HSE06 gives ScInAlGaO6 (R3, rhombohedral) (remark: doubtful: it includes the strain energy of another functional's geometry) a ΔH_mix relative to ScInGa2O6 (R3) and ScInAl2O6 (R3) of 0.114 meV/atom.